First-principles data

Pnnm CrB4(101) on Pm-3m ZrIr3(100) | r²SCAN+rVV10 | work of separation 5.28 J/m² | shortest distance across 2.18 Å | contact potential 0.563 eV
I4/mmm Mn3Ga(100) on Fm-3m Cu(110), fit 2 | r²SCAN+rVV10 | work of separation 3.09 J/m² | shortest distance across 2.33 Å | contact potential 0.0432 eV
Ta (110) (Im-3m)/IrF3 (11-20) (R-3c), coincidence cell 3 | r²SCAN+rVV10 (remark: this method failed a lab check: work of separation) | work of separation 5.64 J/m²
BaHfN2 (001) (P4/nmm)/Ge (110) (Fd-3m), coincidence cell 2 | r²SCAN+rVV10 | work of separation 0.611 J/m² | shortest distance across 3.61 Å | interface dipole -2.79 eV
KAs (010) (P212121)/HfSe2 (0001) (P-3m1) | r²SCAN+rVV10 | work of separation 0.385 J/m² | shortest distance across 3.20 Å | interface dipole -2.78 eV
bilayer Sn2Bi2Se5 | r²SCAN+rVV10 (remark: this method failed a lab check: work of separation) | work of separation 0.307 J/m²
Ag (111) (Fm-3m)/BaO2H2 (001) (P21/c) | r²SCAN+rVV10 (remark: this method failed a lab check: work of separation) | work of separation 0.542 J/m²
GaP (100) (F-43m)/LaAlO3 (100) (Pm-3m), coincidence cell 3 | r²SCAN+rVV10 | work of separation 1.44 J/m² | shortest distance across 1.85 Å | interface dipole 1.77 eV